Computed values

Crystal; Case; Theory; Remark; Result
reaction AlH(acac)* → Al(acac)* + H* on Al/Cu-terminated θ-CuAl2(101); acac: acetylacetonate; optB88-vdW//rev-vdW-DF2; the same calculation in rev-vdW-DF2 missed its lab check; transition-state energy relative to the adsorbed reactant 0.86 eV
HfNF₃* → HfF₃* + N* on the Hf/N-terminated HfN(100) surface; -; RPBE//rev-vdW-DF2; the saddle has no imaginary mode on a rigid slab; transition-state energy relative to the adsorbed reactant 2.96 eV
CH₃CHOH* → CH₂CHOH* + H* on Pt(111); -; RPBE//rev-vdW-DF2; -; transition-state energy relative to the adsorbed reactant 0.95 eV
reaction Ru(C2H5)Cp(CO)2* → Ru(C2H5)Cp(CO)* + CO* on Ru(10-15) precovered with 8.9 O per nm²; 1.69 nm² cell; rev-vdW-DF2; "this method missed its lab check on clean surfaces' barriers; the layer rearranges into a higher form than its reference, and a lower one may exist; the layer has a lower arrangement that the search missed; the barrier may be too high, as the path starts above the reactants' lowest state; the search may have missed a lower arrangement of the layer"; transition-state energy relative to the adsorbed reactant 0.71 eV
bond-breaking step CH₃CH₂I* → CH₂CH₂I* + H* on bromine-precovered molybdenum (110), 5.3 Br nm⁻²; 1.12 nm² cell; optB88-vdW//rev-vdW-DF2; "the same calculation in rev-vdW-DF2 missed its lab check on clean surfaces' barriers; the layer rearranges into a higher form than its reference, and a lower one may exist; the saddle is mainly another motion than the bond's breaking; further bonds break past the saddle"; transition-state energy relative to the adsorbed reactant 0.26 eV
the reaction CH3CHCH2* → CH3CHCH* + H* on Si/Ti-terminated C54-TiSi2(131) (axes a < b < c); -; RPBE//rev-vdW-DF2; -; "transition-state energy relative to the adsorbed reactant 1.10 eV; TS energy vs. gas-phase reactant 0.66 eV"
HCOOH* decomposition to HCOO* + H* over Ir(111) in the presence of coadsorbed ethylcyclopentadienyl (EtCp) at 1.9 nm⁻²; 1.61 nm² cell; RPBE//rev-vdW-DF2; -; "transition-state energy relative to the adsorbed reactant 0.62 eV; Ea of the reverse step, with the products adsorbed apart as the reference 1.21 eV"
the reaction Sc(N(CH3)2)3* → Sc(N(CH3)2)2* + N(CH3)2* on Al/Sc-terminated Al3Sc(111) precovered with 10.3 Sc per nm²; 2.03 nm² cell; optB88-vdW//rev-vdW-DF2; the same calculation in rev-vdW-DF2 missed its lab check on clean surfaces' barriers; "transition-state energy relative to the adsorbed reactant 0.70 eV; TS energy vs. gas-phase reactant -4.02 eV; transition-state energy relative to that on the clean surface, both referenced to the gas phase -1.90 eV"
H loss from adsorbed SiH₂I₂ to give SiHI₂* and H* on the Co/Si termination of CoSi(100) after preadsorption of 3.4 CO/nm²; 1.17 nm² cell; RPBE//rev-vdW-DF2; an adsorbed state may be short-lived; transition-state energy relative to the adsorbed reactant 0.23 eV
splitting of chemisorbed NH₃ into adsorbed NH₂ and a hydrogen adatom on Al-terminated Ni₂Al₃(101̄1); -; rev-vdW-DF2; this method missed its lab check; "transition-state energy relative to the adsorbed reactant 0.83 eV; TS energy vs. gas-phase reactant -0.29 eV"
SiH₂I₂* dissociation to SiH₂I* + I* on the (111) face of Si-terminated CoSi₂ carrying 1.3 ⁱPr-amd per nm²; 1.49 nm² cell, iPr-amd: N,N'-diisopropylacetamidinate; rev-vdW-DF2; this method missed its lab check on clean surfaces' barriers; "transition-state energy relative to the adsorbed reactant 0.34 eV; Ea of the reverse step, with the products adsorbed apart as the reference 1.69 eV; TS energy vs. gas-phase reactant -0.20 eV"
reaction Al(CH3)3* → Al(CH3)2* + CH3* on Al-terminated γ-TiAl(110) precovered with 17.5 F per nm²; 1.37 nm² cell; r²SCAN+rVV10//rev-vdW-DF2; "the same calculation in rev-vdW-DF2 missed its lab check on clean surfaces' barriers; the surface itself rearranges; an adsorbed state may be short-lived; the layer has a lower arrangement that the search missed; the barrier may be too high, as the path starts above the reactants' lowest state; the search may have missed a lower arrangement of the layer; may include a further rebuilding of the surface; the slab's lower magnetic state isn't used"; transition-state energy relative to the adsorbed reactant 0.60 eV
elementary step SiH₂I₂* → SiH₂I* + I* on the Si termination of Mo₃Si(110) at 17.0 nm⁻² O precoverage; 1.35 nm² cell; optB88-vdW//rev-vdW-DF2; "the same calculation in rev-vdW-DF2 missed its lab check on clean surfaces' barriers; the surface itself rearranges; the layer rearranges into a lower form than its reference; it may split as it lands; the layer has a lower arrangement that the search missed; counts from the reactant's rearranged layer; the top may be too high, as its layer is in a higher form than the reactant's; the search may have missed a lower arrangement of the layer; may include a further rebuilding of the surface; only an estimate, as no saddle converged"; transition-state energy relative to the adsorbed reactant 1.30 eV
reaction Rh(acac)(cod)* → Rh(cod)* + acac* on Rh(111) precovered with 2.5 CH3 per nm²; 1.57 nm² cell, acac: acetylacetonate, cod: 1,5-cyclooctadiene; r²SCAN+rVV10//rev-vdW-DF2; "the same calculation in rev-vdW-DF2 missed its lab check on clean surfaces' barriers; the layer rearranges into a higher form than its reference, and a lower one may exist; the search may have missed a lower arrangement of the layer; DFT didn't follow the whole path; the slab's lower magnetic state isn't used"; transition-state energy relative to the adsorbed reactant 0.58 eV
elementary step Si₂Cl₆* → SiCl₂SiCl₃* + Cl* on the Si termination of NiSi₂(111) at 15.6 nm⁻² Ni precoverage; 1.15 nm² cell; r²SCAN+rVV10//rev-vdW-DF2; "the same calculation in rev-vdW-DF2 missed its lab check on clean surfaces' barriers; the saddle is mainly another motion than the bond's breaking"; "transition-state energy relative to the adsorbed reactant 0.11 eV; TS energy vs. gas-phase reactant -1.19 eV"
BH₂N(C(CH₃)(NCH₃))(CH₃)* → Me-amd* + BH₂* on the Ni(111) surface; Me-amd: N,N'-dimethylacetamidinate; optB88-vdW//rev-vdW-DF2; "the same calculation in rev-vdW-DF2 missed its lab check; a lower, chelated state may have been missed"; transition-state energy relative to the adsorbed reactant 0.84 eV